Computed values

* Ir<sub>6</sub>Ca<sub>4</sub>O<sub>19</sub> (space group I23), wavelength: 633, thickness: 10: r²SCAN ⟨ε<sub>2</sub>^inter⟩ (λ = 800–2500 nm) 21.2
* ZnRu<sub>2</sub>B (space group P-6m2): r²SCAN G 109 GPa, Young modulus 283 GPa
* Sr2LaO3 (space group I4/mmm), wavelength: 633, thickness: 10: PBEsol, for the best-conducting or the mean polarisation lowest plasmon resonance energy (max-conductivity or avg. polarization) 1.91 eV, photon energy at which the imaginary part of the interband dielectric function reaches 1 (highest-conductivity polarization or polarization average) 2.28 eV
* delafossite AgAlO2 (space group R-3m): r2SCAN+rVV10 E<sub>form</sub> -2.24 eV/atom